Zr on Al's site near the interface of amorphous ZrO2 on amorphous Al2O3, 1.0 Å into the amorphous Al2O3 from interface 1, at a site bonded to 5 O
functional: HISS
remark: one site in one model; shallow levels aren't counted
stable charge state at the VBM of amorphous ZrO<sub>2</sub>: 1 e
thermodynamically stable charge state for E<sub>F</sub> at the a-ZrO<sub>2</sub> CBM: -1 e